Calculated properties

Task: estimate the r2SCAN+rVV10 result for PdCrSe3 [P21/m].
Answer: density 6.69 g/cm³, energy above competing phases 34 meV/atom, cohesive energy 3.82 eV/atom and states at Fermi level 0.34 per eV per atom

Q: What does r2SCAN+rVV10 give for In2GeTe4 [P3]?
A: The calculated band gap is 0.79 eV.